Computed values

1. Ti(N(CH3)2)2(CH3)Cl adsorbed on Al-terminated γ-TiAl(110): rev-vdW-DF2 shortest Ti-Al distance (adsorbate Ti, surface Al) 2.76 Å, minimum Ti-Ti bond length between adsorbate and surface 2.78 Å, shortest C-Al distance (adsorbate C, surface Al) 2.20 Å, shortest N-Al distance (adsorbate N, surface Al) 1.97 Å, shortest Cl-Al distance (adsorbate Cl, surface Al) 2.42 Å, titanium–carbon bond length in the adsorbate 2.30 Å